Calculated properties

| Formula | Symmetry | Method | E_f [eV atom⁻¹] |
|---|---|---|---|
| C9H4Br3N | P2_1/c, No. 14 | r²SCAN+rVV10 | 0.08 |